Within r²SCAN, Ba2Sr2Pd (space group P4/mmm) is found to have an average Bader volume per Ba atom of 41.4 Å3, an average Bader volume per Sr atom of 59.5 Å3 and an average Bader volume per Pd atom of 48.4 Å3.
Within r²SCAN, cubic SrPt3Rh4O12 (space group Im-3) is found to have a mean Pt spin moment together with the spin it induces in its surroundings of 0.54 Bohr magnetons.